At the r2SCAN meta-GGA level, rhombohedral DyKTe2 (space group No. 166) shows a shear elastic modulus of 20 GPa and a Young's modulus E of 49 GPa.
According to HSE06 hybrid DFT, triclinic WBa2O5 (space group No. 1) has a V/N of 19.6 Å³ per atom.
According to r2SCAN meta-GGA, V5Cr (space group Cmmm) has a mass per unit volume of 6.51 g cm⁻³, an E_coh of 4.46 eV/atom and a N(E_F) of 1.26 per eV per atom.
At the r2SCAN meta-GGA level, MnSi17N24 (space group Pm) shows a bulk modulus K of 247 GPa.
According to r2SCAN meta-GGA, Pd3CuAl (space group Cmmm) has a mass per unit volume of 9.78 g cm⁻³, an energy above the convex hull of competing phases of 51 meV per atom, an E_coh of 4.48 eV/atom and a N(E_F) of 0.29 per eV per atom.
At the r2SCAN meta-GGA level, orthorhombic Sn7Co2Pr3 (space group No. 65) shows a heat of formation of -0.51 eV/atom.
At the r2SCAN meta-GGA level, the point defect V_{O} (q = 0) in rhombohedral Ni5Ba6O15 (space group No. 155) shows a ΔM_tot per vacancy of 0.00 μB.
According to r2SCAN+rVV10, tetragonal AlRbF4 (space group No. 127) has a heat of formation of -3.70 eV/atom.
At the r2SCAN+rVV10 level, hexagonal SnCuSc (space group No. 186) shows a shear elastic modulus of 64 GPa and a Young's modulus E of 157 GPa.
According to a calculation of effective masses (r2SCAN on HSE06's structure, without spin-orbit coupling), tetragonal CuPN2 (space group No. 122) has a splitting between the top two valence bands at the VBM of 0.23 eV.
According to r2SCANh, Zn8Ge8Te8SO47 (space group P1) has a V/N of 10.9 Å³ per atom.
At the r2SCAN meta-GGA level, a (01-12)-oriented rhombohedral ordered GeTe0.5Se0.5 surface (space group No. 166) (remark: perhaps lowered by a distortion) shows a surface energy γ of 0.17 J/m2.
According to r2SCAN+rVV10, tetragonal InTcZr2 (space group No. 123) has an elongation of the equilibrium crystal shape of 1, an equilibrium morphology flatness of 1.23, a percentage area of the main crystallographic form in the equilibrium habit of 23 %, a weighted surface energy of the Wulff shape of 1.97 J/m2, a nanoparticle formation energy (size 5 nm) of -0.162 eV/atom and a sphericity Ψ of the equilibrium particle shape of 0.95.
According to r2SCAN+rVV10, cubic BiHg2Ba (space group No. 225) has a mass per unit volume of 10.18 g cm⁻³, an energy above the convex hull of competing phases of 29 meV per atom, an E_coh of 2.13 eV/atom and a N(E_F) of 0.64 per eV per atom.
According to HSE06 hybrid DFT, K2CuVSe4 (space group Fddd) has a calculated direct band gap of 2.10 eV.
According to HSE06 hybrid DFT, rhombohedral Bi3AsTe6 (space group No. 160) has a calculated direct band gap of 0.65 eV.
According to HSE06 hybrid DFT, trigonal Mg5O9H8 (space group No. 164) has a calculated direct band gap of 5.83 eV.
At the DD-RSH-CAM with spin-orbit coupling level, hexagonal Ba3Te2O9 (space group No. 194) shows a calculated band gap of 6.36 eV.
At the r2SCAN meta-GGA level, a (116)-oriented tetragonal Pt4YCa3 surface (space group No. 139) shows a work function Φ of 2.83 eV.
According to r2SCAN meta-GGA, cubic Ti7SiN8 (space group No. 225) has a bulk modulus K of 290 GPa.
At the r2SCAN+rVV10 level, the (001) surface of SrZrSe3 (space group Pnma) shows a surface energy γ of 0.59 J/m2.
According to r2SCAN+rVV10, rhombohedral Au3K3Sb2 (space group No. 166) has a net magnetization of 0.00 μ_B/atom.
According to r2SCAN meta-GGA, a (100)-oriented orthorhombic AlAg2Sr2 surface (space group No. 71) has a non-dissociative NH3 adsorption energy with the r2SCAN functional of -0.71 eV.
At the r2SCAN meta-GGA level, a (11-20)-oriented rhombohedral Rh2La3 surface (space group No. 148) shows a surface energy γ of 0.77 J/m2.